Calculated properties

With RPBE + harmonic transition-state theory on rescaled r2SCAN geometries and vibrations, we obtain for F migration by the interstitial mechanism in WC (space group P-6m2) (on the way F takes a site of C and pushes that atom out, in the fastest direction, along [001], under 1 bar of F2, as if the solution stayed dilute and no compound formed) (remark: not checked against measurements; a lower path may have been missed) a log₁₀ of the permeability Φ (atoms m⁻¹ s⁻¹) at 100 °C of -67.5, a log₁₀ of the permeability Φ (atoms m⁻¹ s⁻¹) at 400 °C of -29.3 and a log₁₀ of the permeability Φ (atoms m⁻¹ s⁻¹) at 800 °C of -11.5. With PBEsol + harmonic transition-state theory on rescaled r2SCAN geometries and vibrations, we obtain for phosphorus hopping between interstitial positions in platinum dialuminide (PtAl$_{2}$) (space group Fm$\bar{3}$m, #225) (at rest P takes a site of Pt and pushes that atom out, under 1 bar each of PH3 and H2, as if the solution stayed dilute and no compound formed) (remark: not checked against measurements; the lowest interstitial has a host atom off its site, which may take a high barrier to reach; in the undisturbed crystal it would dissolve less, bind to vacancies much more strongly and perhaps move faster; reaching this path from the most stable site may cost more; beyond the dilute limit, so only a formal value) a log₁₀ of the permeability Φ (atoms m⁻¹ s⁻¹) at 100 °C of -1.1, a log₁₀ of the permeability Φ (atoms m⁻¹ s⁻¹) at 400 °C of 10.0 and a log₁₀ of the permeability Φ (atoms m⁻¹ s⁻¹) at 800 °C of 15.2.